Simulation summary

| Formula | Symmetry | Functional | Bulk modulus [GPa] |
|---|---|---|---|
| Co3Ni4Cu | P4mm | PET-OMat-S (machine-learned potential) | 184 |
| In3Ga2AlSb6 | P3m1, #156 | PET-OMat-S+D3(BJ) (machine-learned potential) | 44 |